| Compound | Symmetry | System | Method | Frequency of the lowest Γ-point optical mode (negative values denote imaginary frequencies) [cm^-1] |
|---|---|---|---|---|
| Ag2ZnO4 | No. 141 | cell parameters taken from Cu2ZnO4 | MACE-MPA-0 (machine-learned potential) | 22.60 |
| Na2MgZnAs2 | No. 115 | (001) plane strained biaxially by +2% | LDA | 99.15 |